Computed values

Compound & Symmetry & Functional & Volume [Å³/atom] \\
\hline
tetragonal CdGeN2 & No. 122 & HSE06 hybrid DFT & 13.0 \\